Within rSCAN, the (100) surface plane of ordered PtGe0.5Si0.5 (space group Pmn21) (9.1 Å thick) is found to have a calculated band gap Eg of 0.0 eV.

The (110) surface of GeSiO4 (space group I41md) (8.6 Å film) was studied in r2SCAN, where its calculated band gap Eg equals 3.6 eV.

Within r²SCAN+D3(BJ)-ATM, WNb3S4Te4 (space group R3m) is found to have a calculated band gap Eg of 0.0 eV.

Within PBEsol, NbLaPb2O6 (space group Pmm2) is found to have a calculated band gap Eg of 1.8 eV.